Simulation summary

Q: What does HSE give for a neutral missing Nb atom (14-fold site) in Ta4Nb3V (P4/mmm) (relative to the pure elements, supercell of 32 atoms) (remark: doubtful: it includes the strain energy of another functional's geometry)?
A: The defect formation enthalpy ΔH_f is 3.24 eV.

Q: What does vdW-DF-cx give for LaPdZnGe2 (I-4m2)?
A: The density of electronic states g(E) within roughly 0.4 eV on either side of the Fermi level is 0.266 states/eV per atom.

Task: estimate the MACE-MPA-0 (machine-learned potential) result for PrAlH6 (R-3m).
Answer: V/N 9.5 Å3/atom

Task: estimate the HSE result for a Ru3Rh2CoAl6(001) slab (Immm) (12.5 Å thick).
Answer: density of electronic states g(E) within roughly 0.2 eV on either side of the Fermi level 0.260 states/eV per atom

Q: What does MACE-MPA-0 (machine-learned potential) give for Pt3Zn2 (R-3m)?
A: The formation energy from the elements is -0.39 eV atom⁻¹.

Task: estimate the HSE result for SrCaAu2Sn2 (P-3m1).
Answer: density of electronic states g(E) within roughly 0.2 eV on either side of the Fermi level 0.238 states/eV per atom

Q: What does HSE give for H2InAsO5 (P-1)?
A: The lattice parameter along the a axis is 5.597 Å, the unit-cell parameter b is 5.697 Å and the cell parameter along the c axis is 6.780 Å.

Task: estimate the HISS result for a RhNbO4(001) slab (P2/c) (7.7 Å thick) (remark: doubtful: it includes the strain energy of another functional's geometry).
Answer: surface energy per unit area 1.72 J/m^2

Q: What does r²SCAN give for a Ni2GeSi(010) slab (Pmc21) (11.3 Å thick)?
A: The average nearest-neighbor distance ⟨d_NN⟩ is 2.280 Å, the separation of the film's two opposite outermost atomic planes is 10.01 Å and the minimum interatomic distance is 2.204 Å.

Q: What does r2SCAN+rVV10 give for a neutral missing Fe atom (site 3 of 4) in Fe11Co5 (P4/mmm) (32-site supercell, μ_Fe at the Fe-rich limit) (remark: doubtful: it includes the strain energy of another functional's geometry)?
A: The defect formation enthalpy ΔH_f is 1.97 eV.

Task: estimate the WC result for Sn incorporated on the Bi sublattice (site 2 of 2) in barium bismuthate (R3) (1-in-8 replacement).
Answer: cell spin magnetic moment 1 μ_B and largest on-site spin moment 0.147 μ_B

Task: estimate the HISS+SOC result for the (100) surface of CdZn4Te5 (I-4) (4.9 Å film).
Answer: CBM depth below vacuum 3.21 eV

Q: What does GGA-PBEsol give for SnGe (Pmma)?
A: The density of electronic states g(E) within roughly 0.2 eV on either side of the Fermi level is 0.100 states/eV per atom.

Q: What does LDA give for PtNi2Ga (I-4m2) (remark: doubtful: it includes the strain energy of another functional's geometry)?
A: The formation energy from the elements is -0.38 eV atom⁻¹.

Q: What does LDA give for a neutral S-on-Pt antisite in a sheet of Hf2Pt2S3Se5 (36-atom cell, from the pure elements) (remark: doubtful: it includes the strain energy of another functional's geometry)?
A: The defect formation enthalpy ΔH_f is 1.71 eV.

Q: What does r²SCAN give for LaVNiP2 (I-4m2)?
A: The magnetic moment per atom is 0.40 μ_B/atom.

Task: estimate the SevenNet-l3i5+D3(BJ) (machine-learned potential) result for a fergusonite dysprosium niobate(010) slab (5.5 Å thick).
Answer: surface energy per unit area 1.35 J/m^2

Task: estimate the GW (G0W0 from r2SCAN) result for 21R-silicon carbide.
Answer: calculated largest gap near E_F 2.666 eV and calculated energy separation between the highest filled and lowest empty states 2.666 eV
In the lab, SiC (R3m) shows a band gap of 2.86 eV (21R, 4.2 K, indirect, exciton gap (exciton binding energy not added)).

Task: estimate the r²SCAN result for a neutral Al-on-Mo antisite (14-fold site) in TiNb2Mo4Al (R-3m) (calculated in a cell of 32 atoms).
Answer: average outward movement of the atoms coordinating the defect site 0.015 Å and maximum displacement of a host atom from its unrelaxed position 0.038 Å

Task: estimate the LDA result for Zr6RhSb2 (P31m).
Answer: density of electronic states g(E) within roughly 0.4 eV on either side of the Fermi level 0.846 states/eV per atom

Q: What does HSEsol give for a Ni6SnTeSe(100) slab (I4mm) (3.7 Å thick)?
A: The density of electronic states g(E) within roughly 0.2 eV on either side of the Fermi level is 0.442 states/eV per atom.

Task: estimate the LDA result for a (11-20) film of Li2TlAsI6 (about 11 Å thick (on the ordered crystal's own axes), with Br for the outermost I) (remark: doubtful: a label or description may not fit the structure that was computed).
Answer: CBM depth below vacuum 4.65 eV

Task: estimate the AM05 result for an Ag5Cu2(11-20) slab (R-3m) (7.0 Å thick).
Answer: calculated band gap 0.00 eV

Q: What does Stillinger-Weber (force field) give for Cd2HgS3 (Cmc21)?
A: The V/N is 24.9 Å3/atom.